Calculated properties

Mo$_3$Al (space group #223), free-standing 0.93 nm thick (100) film, 7-atomic-layer film at 300 K, mixed Al–Mo termination at each surface, current flow along the less conducting <100> direction in the film plane, from atomic-sphere projection weights
functional: r²SCAN
fraction of the ballistic conductance carried by layer 1 from the top (Al/Mo): 22.0 %
proportion of the total ballistic conductance G$_{bal}$ in atomic plane 2 from the top (a plane of molybdenum): 11.9 %
fraction of the ballistic conductance carried by layer 3 from the top (Al/Mo): 14.7 %
proportion of the total ballistic conductance G$_{bal}$ in atomic plane 4 from the top (a plane of molybdenum): 7.6 %
fraction of the ballistic conductance carried by layer 5 from the top (Al/Mo): 10.3 %
proportion of the total ballistic conductance G$_{bal}$ in atomic plane 6 from the top (a plane of molybdenum): 6.3 %

AlClF$_2$(a) → AlClF(a) + F(a) on the Al-terminated (100) face of RuAl
functional: optB88-vdW//rev-vdW-DF2
remark: this method puts whole depositions too far uphill
energy change of the surface reaction, each species adsorbed on its own: 0.71 eV

wurtzite gallium nitride (space group #186), antimony replacing gallium, neutral defect, directionally averaged
functional: r²SCAN + T-matrix and Boltzmann transport
remark: this method missed its lab check
lattice heat conductivity for 1 × 10¹⁷ defects per cubic centimetre at 300 K: 239 W/(m·K)
phononic thermal conductivity at 300 K with 1 × 10¹⁸ defects per cubic centimeter: 230 W/(m·K)
κ$_{ph}$ (T = 300 K, n$_{def}$ = 1 × 10¹⁹ cm⁻³): 183 W/(m·K)
κ$_{latt}$(300 K) at a defect concentration of 1×10²⁰ cm⁻³: 87.3 W/(m·K)
κ$_L$ at 300 K with 1 × 10²¹ defects/cm³: 29.8 W/(m·K)

tin triphosphide (space group #166), r2SCAN-relaxed structure
functional: HSE06 + Boltzmann transport with a constant relaxation time
remark: the same calculation in r2SCAN missed its lab check on Hall coefficients for a constant mean free path
ordinary low-field Hall coefficient R$_H$ for B ∥ a at 295 K (negative for electrons): -8.00 ×10⁻¹⁰ m³/C
ordinary Hall resistivity per unit field ρ$_H$/B at 295 K for weak B along c (negative for electron-like conduction): -5.36 ×10⁻¹⁰ m³/C
orientationally averaged weak-field ordinary Hall coefficient at 295 K: -7.12 ×10⁻¹⁰ m³/C